free-standing (001) slab of antipolar orthorhombic (Pbca) Hf0.5Zr0.5O2 with 4 cation layers, indexed on a 10.0 × 5.2 × 5.1 Å cell, Hf and Zr in alternate planes, bare by LDA on r²SCAN+rVV10 geometries (remark: not checked against measurements) => γ_surf (mean of both faces) 2.00 J m-2, relative energy with the bulk monoclinic (P21/c) phase set to zero 844.8 meV per cation, relative energy of the parent bulk polymorph, referenced to bulk monoclinic P21/c 27.2 meV per cation, absolute vacuum-level difference between the two surfaces 0.00 eV
vacuum-separated ZrO2 (010) slab containing 6 cation planes and constructed from the non-centrosymmetric orthorhombic structure (space group Pca2_1), polar axis c, with 1 NH3 taken up on each face per 27 Å² cell by PBEsol on r²SCAN+rVV10 geometries (remark: not checked against measurements) => γ_surf (mean of both faces, relative to the crystal and free NH3 at 0 K) 0.86 J m-2, energy measured from the monoclinic (P21/c) bulk and a reservoir of free NH3 at 0 K 292.0 meV per cation, relative energy of the parent bulk polymorph, referenced to bulk monoclinic P21/c 52.3 meV per cation, adsorption energy per NH3 relative to the bare film (negative if favorable) -1.422 eV